{"formula": "cubic GaAs", "case": "Sn–vacancy defect pair (Sn_Ga–V_Ga), charge -1, spin 1/2, about C1 symmetry, nucleus: As with 3 Ga at 2.42 to 2.45 Å, 3.66 Å from the atom with the most spin", "xc": "r2SCAN on HSE06 geometries", "remark": "probably depends on the cell's size; sensitive to the k-mesh", "⁷⁵As nuclear quadrupole coupling constant [MHz]": -49.9, "∫(ρ↑ − ρ↓) dV over the atom's Voronoi cell [electrons]": 0.045}